| Compound | Symmetry | Theory | Cell volume per atom [Å^3/atom] |
|---|---|---|---|
| ordered Mg0.875Zn0.125 | P-6m2 | SevenNet-0 (machine-learned potential) | 21.7 |
| Zn4AuAgZr2 | Amm2 | MACE-MPA-0 (machine-learned potential) | 17.5 |